Computed values

PW91 run on Co3 Rh1 in R-3m, #166 finished: density of states within about 0.2 eV of the Fermi energy = 1.246 states/eV per atom, mean carrier speed at the Fermi energy = 2.966 10⁵ m/s, spin polarisation in the vicinity of the Fermi level = -51.01 %, largest local spin magnetic moment μ_spin = 1.834 μ_B